Computed values

crystal & space group & system & functional & remark & result \\
\hline
tantalum disilicide (TaSi2) & P6222, No. 180 & freestanding 0.66 nm (0001) film, 3-layer slab at 300 K, current in the [10-10] direction & PBEsol + non-self-consistent spin-orbit coupling on rescaled r2SCAN geometries & not checked against measurements & ballistic-limit G/W (chemical potential shift Δμ = -0.2 eV) 5.63 G₀/nm; ballistic-limit G/W (chemical potential shift Δμ = -0.1 eV) 5.93 G₀/nm; ballistic-limit G/W (chemical potential shift Δμ = +0.1 eV) 5.28 G₀/nm; ballistic-limit G/W (chemical potential shift Δμ = +0.2 eV) 5.17 G₀/nm \\
clean InN(000-1)-2×2 with In adatoms & - & reaction GaCl(g) → GaCl* (adsorption of a growth species), 1.30 nm² cell & HSE06-D3(BJ)//r2SCAN+rVV10 & not checked against measurements; a bond of the slab itself opens & adsorption energy E(surface + adsorbate) − E(surface) − E(free adsorbate) -3.65 eV \\
reactant complex of the gas-phase protolysis Sc(Me-amd)3 + N2H4 → Sc(Me-amd)2(NH2NH) + HMe-amd & - & singlet; HMe-amd: N,N'-dimethylacetamidine, Me-amd: N,N'-dimethylacetamidinate & r2SCAN-D4//ωB97X-D3(BJ) & not checked against measurements & ΔH_298 with respect to the isolated reactants -60.3 kJ/mol \\
the product complex of the gas-phase protolysis ScCp3 + CH3OH → Sc(CH3O)Cp2 + CpH & - & singlet & r2SCAN-D4//ωB97X-D3(BJ) & not checked against measurements & ΔH_298 with respect to the isolated reactants -85.8 kJ/mol \\